Computed values

crystal, system, functional, remark, Si–C bond length [angstrom], adsorbate–substrate bond distance d(Si–F) [angstrom], "height along the surface normal, measured from the adsorbate-free slab's topmost heavy atom [angstrom]"
"fluorinated bixbyite In2O3(111), with 3.4 bridging F per nm²", "Si atom (in C3H9Si; bonded to 3 C, and to F of the surface) of reacted SiMe3Cl (split into C3H9FSi (with F from the slab, with no bond to the surface) and Cl (on In)), coverage 0.56 per nm²", r2SCAN+rVV10, other products may be lower, 1.85, 1.66, 1.8